formula, case, method, remark, Al-N distance in the transition state (breaking bond) [Å], magnitude of the transition state's imaginary frequency (rigid slab) [cm-1], net Bader charge on the adsorbate in the transition state [e], zero-point correction to the forward barrier [eV]
the reaction Al(Me-amd)(CH3)2* → Al(CH3)2* + Me-amd* on Co(0001), "Me-amd: N,N'-dimethylacetamidinate", rev-vdW-DF2, -, 2.71, 90, 0.03, -0.04
"Al(N(CH3)2)3* → Al(N(CH3)2)2* + N(CH3)2* step on RuAl(100), Al-terminated, with a preadsorbed Cl layer of 5.0 atoms nm⁻²", in-plane cell area 1.61 nm², rev-vdW-DF2, "the layer rearranges into a higher form than its reference, and a lower one may exist", 2.83, 159, -0.29, -0.04